DFT results

CaPd2Sn (Pna21)
functional: BEEF-vdW
mean density of states in a window of roughly ±0.4 eV centred on E_F: 0.462 states/eV per atom

Ca5MgZn2 (Fmmm)
functional: DFT (LDA)
mean density of states in a window of roughly ±0.4 eV centred on E_F: 1.006 states/eV per atom

GeSi2C2Sn (P63mc), As substituting for Sn, 1 in 8
functional: HSE03
mean density of states in a window of roughly ±0.4 eV centred on E_F: 0.136 states/eV per atom

HfZrO (P2/m)
functional: SCAN+rVV10
mean density of states in a window of roughly ±0.4 eV centred on E_F: 0.403 states/eV per atom

YIn2SnSe4 (P2/m), antimony substitutional on tin (SbSn), substitution level 1/4
functional: hybrid DFT (HSE06)
mean density of states in a window of roughly ±0.4 eV centred on E_F: 0.192 states/eV per atom

W2TiMoS8 (P3m1)
functional: BEEF-vdW
mean density of states in a window of roughly ±0.4 eV centred on E_F: 0.151 states/eV per atom

Ti2GaC MAX phase (P63/mmc), O substituting for C, 1 in 8
functional: hybrid DFT (HSE06)
mean density of states in a window of roughly ±0.4 eV centred on E_F: 0.262 states/eV per atom

Ru5Al6 (C2/m), neutral ruthenium vacancy (VRu) (site 3 of 3), 33 atoms/cell
functional: HISS
mean density of states in a window of roughly ±0.4 eV centred on E_F: 0.307 states/eV per atom

BaMg7Al5 (Cm)
functional: sX-LDA
mean density of states in a window of roughly ±0.4 eV centred on E_F: 0.381 states/eV per atom

MgPt9Al2 (P4/mmm), cadmium substitutional on aluminum (CdAl), substitution level 1/8
functional: OFR2
mean density of states in a window of roughly ±0.4 eV centred on E_F: 0.672 states/eV per atom

TiMnCoPt (F-43m), Hf substituting for Ti, 1 in 8
functional: DFT (r2SCAN)
mean density of states in a window of roughly ±0.4 eV centred on E_F: 0.456 states/eV per atom
spin polarization near E_F: 47.31 %
total spin magnetic moment of the cell: 47.31 μB
maximum local spin moment: 3.890 μB

Pt4Cu (C2/m)
functional: BLYP
remark: doubtful: the average over energy may be far from the value at the Fermi level itself, and can even change the other way
mean density of states in a window of roughly ±0.4 eV centred on E_F: 1.102 states/eV per atom

In3Te4 (R-3m), bromine substitutional on tellurium (BrTe) (3-fold site), substitution level 1/16
functional: r2SCAN+D3(BJ)
remark: doubtful
mean density of states in a window of roughly ±0.4 eV centred on E_F: 0.230 states/eV per atom

MgHf3N4 (Pm-3m), neutral Mg vacancy, 32-atom cell
functional: OFR2
remark: doubtful
mean density of states in a window of roughly ±0.4 eV centred on E_F: 0.125 states/eV per atom

Ba6IrPt2 (R-3), lanthanum substitutional on barium (LaBa), substitution level 1/24
functional: DFT (r2SCAN)
mean density of states in a window of roughly ±0.4 eV centred on E_F: 0.643 states/eV per atom

Pd2ZnIn (P4/mmm)
functional: DFT (r2SCAN)
mean density of states in a window of roughly ±0.4 eV centred on E_F: 0.364 states/eV per atom

hexagonal FeGe (P6/mmm), rhodium substitutional on germanium (RhGe) (site 2 of 2), substitution level 1/18
functional: HISS
mean density of states in a window of roughly ±0.4 eV centred on E_F: 0.317 states/eV per atom
spin polarization near E_F: 2.32 %
total spin magnetic moment of the cell: 45.57 μB
maximum local spin moment: 2.778 μB

PdTe2 (P-3m1), Ir substituting for Pd, 25% Ir
functional: DFT (LDA)
mean density of states in a window of roughly ±0.4 eV centred on E_F: 0.443 states/eV per atom

W3ReSSe7 (Pm)
functional: HLE17
mean density of states in a window of roughly ±0.4 eV centred on E_F: 0.221 states/eV per atom
spin polarization near E_F: 12.60 %
maximum local spin moment: 0.480 μB

Hf3Pd2Al7 (C2/m)
functional: OFR2
mean density of states in a window of roughly ±0.4 eV centred on E_F: 0.292 states/eV per atom

Ru3Co6Cu5 (P3m1), Au substituting for Ru (site 2 of 3), 16.7% Au
functional: DFT-PBEsol
remark: doubtful
mean density of states in a window of roughly ±0.4 eV centred on E_F: 0.918 states/eV per atom
spin polarization near E_F: -26.75 %
maximum local spin moment: 1.638 μB

Mo3ReS4Se4 (Imm2)
functional: GFN1-xTB (tight binding)
remark: doubtful: it relaxed to a cell whose proportions differ from the given one's by over 8%
mean density of states in a window of roughly ±0.4 eV centred on E_F: 0.256 states/eV per atom

NbSi7C8 (P-4m2), aluminum substitutional on silicon (AlSi) (site 3 of 3), substitution level 1/14
functional: N12
mean density of states in a window of roughly ±0.4 eV centred on E_F: 0.212 states/eV per atom

Ba6PdN (C2/m)
functional: WC
mean density of states in a window of roughly ±0.4 eV centred on E_F: 0.826 states/eV per atom